Computed values

We ran ωB97X-D3(BJ) on gaseous SiH2(NSi2H6)⁺ (singlet, cation of: (disilylamido)dihydridosilicon) and found that its zero-point energy is 2.045 eV. We ran scalar-relativistic r²SCAN on the isolated neutral Al–P diatomic system (lowest state found, φ defined by V(r) = (Z_1Z_2e²/4πε_0r)φ(r)) (remark: not checked against measurements) and found that its screening function (0.4 Å apart) is 0.136, its screening function (0.45 Å apart) is 0.118, its screening function (0.5 Å apart) is 0.0978, its screening function (0.6 Å apart) is 0.0660, its screening function (0.7 Å apart) is 0.0457 and its screening function (0.8 Å apart) is 0.0328. We ran ωB97M-V/SMD//B3LYP-D4 on the aqueous reaction in which the HO₂⁻ anion oxidizes the germanium–silicon bond of the SiGe model cluster Ge(GeH₃)₂(OH)-SiH₃ (stepwise oxidative pathway, 1 M etchant, 3 added explicit waters) (remark: this method missed its lab check; a lower path may exist; ωB97M-V's barriers for Ge and SiGe are far above those from measured etch rates) and found that its Gibbs energy barrier at 25 °C (largest rise from the reactants or any minimum reached first) is 30.1 kJ/mol and its log10 of the Eyring rate per bond in s⁻¹ (25 °C, 1 mol/L of etchant) is 7.5. We ran RPBE//r²SCAN+rVV10 on the reaction RuCp2 → Ru(C5H5)* + C5H5* (RuCp2 = bis(cyclopentadienyl)ruthenium) on bare Pt(111) (1.07 nm² cell) (remark: r2SCAN+rVV10 missed its lab check on barriers; a higher saddle may lie on the way; its electronic state is in doubt) and found that its transition-state energy (relative to the separated reactants) is 0.73 eV. When the reaction C5H13O2Si* + H* → C3H8 + C2H6O2Si* at a full inhibitor layer of trimethoxy(propyl)silane (bound by Si(nPr)(OMe)3 + H* → SiC5H13O2* + CH4O; 2.0 per nm²) on a-TiO₂ slab with 4.1 surface OH per nm² (simulation cell cross-section 1.46 nm²) is calculated with transition-state theory on ωB97M-V//r²SCAN+rVV10 (remark: r2SCAN+rVV10 missed its lab check on layers' densities and losses; a higher saddle may lie on the way; one patch of a glass that a learned potential made; other bonds change too; the loss may only thin the layer), the log10 of the net rate per site in s⁻¹, ignoring competing reactions (150 °C) is -11.7, the log10 of the net rate per site in s⁻¹, ignoring competing reactions (250 °C) is -6.9, the log10 of the net rate per site in s⁻¹, ignoring competing reactions (350 °C) is -3.6 and the log10 of the net rate per site in s⁻¹, ignoring competing reactions (450 °C) is -1.3. We ran vdW-DF2 on trisilylamine adsorbed on W(110), with half a layer of O in threefold hollows (2×1) (molecularly adsorbed at 0.88 per nm²) (remark: not checked against measurements; at best metastable, as a reacted form is lower in r2SCAN+rVV10) and found that its adsorption energy (negative if bound) is -0.63 eV. When the reaction Mo(cht)(CO)3 → Mo(cht)(CO)2* + CO (Mo(cht)(CO)3 = tricarbonyl(cycloheptatriene)molybdenum) at a full inhibitor layer of bis(dimethylamino)dimethylsilane (bound by SiMe2(NMe2)2 + H* → SiC4H12N* + C2H7N; 1.8 per nm²) on amorphous Al2O3 with 7.2 OH per nm² (1.11 nm² cell) is calculated with HSE06-D3(BJ)//r²SCAN+rVV10 (remark: not checked against measurements; one patch of a glass that a learned potential made; the slab has a lower form), the reaction energy (from the separated reactants to the separated products) is 1.69 eV. We ran RPBE on r²SCAN+rVV10 geometries on a ferroelectric o-phase (Pca21) Hf₀.₅Zr₀.₅O₂ (001) layer between two grounded Mo (110) contacts (8 cation planes thick, ordered alloy, bcc Mo strained to fit the film, abrupt single-domain model, polarization counted from cubic fluorite, with Ti in place of all the outermost cations at its top interface, polarized away from the top interface) (remark: not checked against measurements) and found that its out-of-plane electric field in the film (negative if it opposes the polarization) is 1.1 MV/cm. When gaseous MnBr(CO)⁻ (quartet, anion of: bromo(carbonyl)manganese) is calculated with ωB97X-D3(BJ) (remark: the ion may have a lower form), the Hirshfeld charge on the Mn atom is 0.02 e, the Hirshfeld charge on the Br atom is -0.46 e, the Hirshfeld charge on the carbonyl ligand is -0.57 e, the Hirshfeld spin population on the Mn atom is 3.67, the Hirshfeld spin population on the Br atom is 0.07 and the Hirshfeld spin population on the carbonyl ligand is -0.74. When a Cu self-adatom on Cu(111) with 25 at.% Co in the outermost layer is calculated with transition-state theory on RPBE with PBEsol's prefactor (remark: not checked against measurements; the added element's arrangement is assumed; only a scale, as the barrier is under 3 kT), the rate per path of hopping in the easiest direction (250 °C) is 1.3e+11 s⁻¹ and the rate per path of hopping in the easiest direction (400 °C) is 2.4e+11 s⁻¹. We ran HSE06 (relaxed in HSE06) on a single O₂ molecule in an interstitial position in amorphous 1:5 Ga-Zn oxide (mean over sites beside voids) (remark: a learned potential made the glass; not checked against measurements, and a related check on crystals missed) and found that its transition level below conduction band (0/-2) is 0.87 eV and its transition level below conduction band (-1/-2) is 0.70 eV. When the recoil ejection of F from the surface of fluorinated monoclinic HfO2(001), with 7.6 bridging F per nm² (kick 25° from the outward normal at a random open azimuth to the F atom, which has 2 F-Hf bonds to the surface and is outermost, 1.06 nm² cell at 0 K) is calculated with r2SCAN (remark: on a coarse k-mesh that may miss the band edges), the computed band gap of the slab (before the kick) is 4.82 eV.